Computed values

When HfNb2N3 (P-3m1) is calculated with r2SCAN, the average volume per atom is 11 A^3/atom.